First-principles data

| Compound | Theory | Distance to the nearest C atom (at the easiest hop's saddle) [Å] | Height above the clean surface's outermost atom (at the easiest hop's saddle) [Å] | Bader charge (at the easiest hop's saddle) [e] | Magnitude of its Hirshfeld spin moment (at the easiest hop's saddle) [μB] |
|---|---|---|---|---|---|
| one chlorine atom adsorbed on a graphene sheet | r²SCAN+rVV10 | 3.00 | 2.89 | -0.51 | 0.40 |